NbIr2Cu in #123 by GGA-PBEsol -> E_form -0.33 eV per atom
MgCdIn4O8 in #216 by LDA (remark: doubtful: it includes the strain energy of another functional's geometry) -> E_form -1.85 eV per atom
BeCd4Te5 in I-4 by mBEEF -> E_form -0.52 eV per atom
BaIn2Sb in P4mm by r2SCAN+D3(BJ) -> E_form -0.64 eV per atom
Ba2SrO3 in #71 by r2SCAN+D4 -> E_form -2.90 eV per atom
Cu3S2Se in R3m by HSE06 (remark: doubtful: it includes the strain energy of another functional's geometry) -> E_form -0.06 eV per atom
Pd2InGa in P4/mmm by MACE-MPA-0 (machine-learned potential) -> E_form -0.55 eV per atom
aluminum monoselenide (AlSe) in #58 by r2SCAN+D4 -> E_form -0.75 eV per atom
MgSiAsP in #24 by MACE-MPA-0 (machine-learned potential) -> E_form -0.37 eV per atom
zinc-blende copper(I) bromide by r²SCAN -> E_form -0.42 eV per atom; vs measured: formation enthalpy -105 kJ/mol (zincblende, 298 K)
InBPAs in #25 by LDA -> E_form 0.02 eV per atom
NbVWSi6 in #42 by r2SCAN+SOC -> E_form -0.36 eV per atom
PbSnSeTe in #10 by r²SCAN -> E_form -0.45 eV per atom
Al2In2NAsSb2 in #42 by GGA-PBEsol -> E_form -0.13 eV per atom
PdGa7 in #225 by r²SCAN -> E_form 0.00 eV per atom
SbInS3 in #161 by HSE06 -> E_form -0.39 eV per atom